r²SCAN run on Co4Ti3Mn (space group Im-3m) finished: density = 7.015 g/cm3, mean nearest-neighbor separation = 2.556 Å, unit cell dimension a = 5.902 Å, average nearest-neighbor distance at the 8-coordinate Mn site = 2.556 Å
rVV10 run on Ga4BiSb3 (space group I4mm) finished: density = 6.473 g/cm3, mean nearest-neighbor separation = 2.878 Å, unit cell dimension a = 6.498 Å, c-axis lattice parameter = 10.37 Å, average nearest-neighbor distance at the 12-coordinate Ga site = 3.423 Å
r²SCAN run on Ag3Si (space group Cmmm) finished: density = 8.717 g/cm3, mean nearest-neighbor separation = 2.812 Å, unit cell dimension a = 5.623 Å, b lattice parameter = 8.333 Å, average nearest-neighbor distance at the 12-coordinate Ag site = 2.873 Å
r²SCAN run on BaNbSbO6 (space group Cm) finished: density = 5.201 g/cm3, mean nearest-neighbor separation = 1.986 Å, unit cell dimension a = 10.07 Å, b lattice parameter = 3.952 Å, c-axis lattice parameter = 7.886 Å, lattice angle β of the conventional cell = 114.2 deg
r²SCAN run on Ni2Co3 (space group R-3m) finished: density = 9.203 g/cm3, mean nearest-neighbor separation = 2.454 Å, unit cell dimension a = 2.459 Å, c-axis lattice parameter = 30.41 Å, average nearest-neighbor distance at the 12-coordinate Co site = 2.465 Å
r²SCAN run on Nb3RuMo4 (space group P4/mmm) finished: density = 9.765 g/cm3, mean nearest-neighbor separation = 2.753 Å, unit cell dimension a = 3.189 Å, c-axis lattice parameter = 12.77 Å, average nearest-neighbor distance at the 8-coordinate Ru site = 2.729 Å
r²SCAN run on BaInBi (space group P3m1) finished: density = 6.713 g/cm3, mean nearest-neighbor separation = 3.225 Å, unit cell dimension a = 4.903 Å, c-axis lattice parameter = 5.478 Å, average nearest-neighbor distance at the 3-coordinate Bi site = 3.085 Å
r²SCAN run on Hf4C2SbP (space group P-6m2) finished: density = 11.40 g/cm3, mean nearest-neighbor separation = 2.437 Å, unit cell dimension a = 3.408 Å, c-axis lattice parameter = 12.90 Å, average nearest-neighbor distance at the 3-coordinate Hf site = 2.319 Å
r²SCAN run on AlGaPN (space group I-4m2) finished: density = 4.549 g/cm3, mean nearest-neighbor separation = 2.294 Å, unit cell dimension a = 4.699 Å, c-axis lattice parameter = 9.372 Å, mean separation ⟨d⟩ between gallium and its 6 closest neighbors = 2.371 Å, mean separation ⟨d⟩ between aluminum and its 6 closest neighbors = 2.326 Å
r²SCAN run on TiV4W (space group F-43m), +1% biaxial strain in the (001) plane finished: density = 8.379 g/cm3, mean nearest-neighbor separation = 2.606 Å, shortest bond length from Ti to its first coordination sphere = 2.888 Å, longest center-to-vertex distance in the Ti coordination polyhedron = 3.038 Å, strain perpendicular to the (001) plane = -1.298 %
r²SCAN run on ordered Sr0.5Ca1.5Pt2Ga (space group C2) finished: density = 8.596 g/cm3, mean nearest-neighbor separation = 2.753 Å, unit cell dimension a = 7.090 Å, b lattice parameter = 9.062 Å, c-axis lattice parameter = 7.084 Å, lattice angle β of the conventional cell = 106.8 deg
GGA-PBEsol run on SrZnNCl (space group Cm) finished: density = 4.824 g/cm3, mean nearest-neighbor separation = 2.435 Å, mean separation ⟨d⟩ between zinc and its 3 closest neighbors = 2.159 Å
r²SCAN run on TiCr2 (space group Fd-3m), -3% biaxial strain in the (001) plane finished: density = 6.535 g/cm3, mean nearest-neighbor separation = 2.480 Å, shortest bond length from Cr to its first coordination sphere = 2.340 Å, longest center-to-vertex distance in the Cr coordination polyhedron = 2.417 Å, strain perpendicular to the (001) plane = 3.301 %
HSE06 run on PbTiSe3 (space group P4mm) finished: density = 5.711 g/cm3, mean nearest-neighbor separation = 2.515 Å, unit cell dimension a = 4.885 Å, c-axis lattice parameter = 5.995 Å, Se-site bond distance averaged over the first neighbor shell = 2.504 Å
r²SCAN run on Ti3Zn (space group Pm-3n) finished: density = 5.436 g/cm3, mean nearest-neighbor separation = 2.592 Å, unit cell dimension a = 5.035 Å, average nearest-neighbor distance at the 12-coordinate Zn site = 2.815 Å
r²SCAN run on CaAuCu (space group Imm2) finished: density = 8.237 g/cm3, mean nearest-neighbor separation = 2.742 Å, unit cell dimension a = 4.422 Å, b lattice parameter = 7.208 Å, c-axis lattice parameter = 7.605 Å, average nearest-neighbor distance at the 10-coordinate Cu site = 2.941 Å
r²SCAN run on TiRuGe (space group P-6m2) finished: density = 8.175 g/cm3, mean nearest-neighbor separation = 2.566 Å, unit cell dimension a = 4.208 Å, c-axis lattice parameter = 2.935 Å, average nearest-neighbor distance at the 3-coordinate Ru site = 2.429 Å
r²SCAN run on ScGa2N3 (space group Immm) finished: density = 6.160 g/cm3, mean nearest-neighbor separation = 2.111 Å, unit cell dimension a = 3.049 Å, b lattice parameter = 4.422 Å, c-axis lattice parameter = 9.055 Å, average nearest-neighbor distance at the 6-coordinate Ga site = 2.148 Å
r2SCAN+D3(BJ) run on ZrMo2Se8 (space group P-3m1) finished: density = 4.845 g/cm3, mean nearest-neighbor separation = 2.325 Å, unit cell dimension a = 7.571 Å, Se-site bond distance averaged over the first neighbor shell = 2.307 Å
r²SCAN run on KYSeS (space group C2/m) finished: density = 3.567 g/cm3, mean nearest-neighbor separation = 2.925 Å, unit cell dimension a = 16.93 Å, b lattice parameter = 4.087 Å, c-axis lattice parameter = 7.069 Å, lattice angle β of the conventional cell = 114.5 deg
r²SCAN run on Ba2Co2RhAuB4 (space group C222) finished: density = 7.403 g/cm3, mean nearest-neighbor separation = 2.289 Å, unit cell dimension a = 5.288 Å, b lattice parameter = 11.81 Å, c-axis lattice parameter = 5.286 Å, average nearest-neighbor distance at the 4-coordinate Co site = 2.083 Å
r²SCAN run on TaNb5AsBi5 (space group Imm2) finished: density = 11.04 g/cm3, mean nearest-neighbor separation = 2.814 Å, unit cell dimension a = 3.722 Å, b lattice parameter = 3.765 Å, c-axis lattice parameter = 37.91 Å, average nearest-neighbor distance at the 6-coordinate Bi site = 2.863 Å
r²SCAN run on V4GaSn (space group P4/mmm) finished: density = 7.386 g/cm3, mean nearest-neighbor separation = 2.599 Å, unit cell dimension a = 3.194 Å, c-axis lattice parameter = 8.644 Å, average nearest-neighbor distance at the 10-coordinate Sn site = 2.816 Å
r²SCAN run on Nb2TaMo3 (space group P2/m) finished: density = 10.87 g/cm3, mean nearest-neighbor separation = 2.757 Å, unit cell dimension a = 2.814 Å, b lattice parameter = 4.481 Å, c-axis lattice parameter = 7.935 Å, lattice angle β of the conventional cell = 90.86 deg
HSE06 run on ordered NaBa0.5Sr0.5Sb (space group P-4m2) finished: density = 3.636 g/cm3, mean nearest-neighbor separation = 3.352 Å, unit cell dimension a = 5.498 Å, c-axis lattice parameter = 7.774 Å, average nearest-neighbor distance at the 8-coordinate Sb site = 3.367 Å
r²SCAN run on BaPbTe2 (space group R-3m) finished: density = 6.315 g/cm3, mean nearest-neighbor separation = 3.365 Å, unit cell dimension a = 4.813 Å, c-axis lattice parameter = 23.59 Å, average nearest-neighbor distance at the 6-coordinate Ba site = 3.486 Å
r²SCAN run on Sc2Rh4CuPtB2 (space group I4/mmm) finished: density = 9.455 g/cm3, mean nearest-neighbor separation = 2.198 Å, unit cell dimension a = 5.818 Å, c-axis lattice parameter = 8.113 Å, mean separation ⟨d⟩ between platinum and its 2 closest neighbors = 2.099 Å, mean separation ⟨d⟩ between copper and its 2 closest neighbors = 1.958 Å
r²SCAN run on MoTi8 (space group I4/mmm) finished: density = 5.207 g/cm3, mean nearest-neighbor separation = 2.726 Å, unit cell dimension a = 9.751 Å, c-axis lattice parameter = 3.212 Å, average nearest-neighbor distance at the 14-coordinate Ti site = 2.999 Å
r²SCAN run on WMo (space group P21/m) finished: density = 14.72 g/cm3, mean nearest-neighbor separation = 2.733 Å, unit cell dimension a = 2.740 Å, b lattice parameter = 4.462 Å, c-axis lattice parameter = 5.244 Å, lattice angle β of the conventional cell = 100.0 deg
rVV10 run on Ti2V3S4Se6 (space group P3m1) finished: density = 4.627 g/cm3, mean nearest-neighbor separation = 2.480 Å, unit cell dimension a = 3.431 Å, c-axis lattice parameter = 29.95 Å, average nearest-neighbor distance at the 6-coordinate V site = 2.487 Å
HSE06 run on Sr2Mn2OTe2F2 (space group I4/mmm) finished: density = 5.370 g/cm3, mean nearest-neighbor separation = 2.485 Å, unit cell dimension a = 4.228 Å, c-axis lattice parameter = 20.56 Å, average nearest-neighbor distance at the 4-coordinate Te site = 2.983 Å
r²SCAN run on Mg3Hf2Ru (space group P4/mmm) finished: density = 7.245 g/cm3, mean nearest-neighbor separation = 2.936 Å, unit cell dimension a = 3.192 Å, c-axis lattice parameter = 11.94 Å, average nearest-neighbor distance at the 13-coordinate Hf site = 3.067 Å